Simulation summary

ωB97M-V/C-PCM//B3LYP-D4 gives the aqueous cleavage of the Si-O bond of Si(OH)3-OSi(NH2)3 (a cluster model of silicon oxynitride) by H3PO4 (3 further explicit waters, etchant at 1 mol/L, associative path) (remark: this method missed its lab check) a ΔG‡ at 25 °C (maximum rise in G from the reactants or any prior minimum) of 71.1 kJ/mol and a log10 of the pseudo-first-order Eyring rate constant per bond in s⁻¹ at 25 °C and 1 mol/L etchant of 0.3.